Calculated properties

[r2SCAN meta-GGA] CaPt2GaSi (I4mm): formation energy = -0.9 eV/atom
[DFT (PBEsol)] Sr3AgPd2Zn3Ga3 (Cm) (remark: doubtful: it relaxed to a cell whose proportions differ from the given one's by over 8%): formation energy = -0.4 eV/atom
[DFT (PBEsol)] LiCu3SSe (P3m1): formation energy = -0.3 eV/atom
[DFT (PBEsol)] Ba2BiI (R-3m): formation energy = -1.4 eV/atom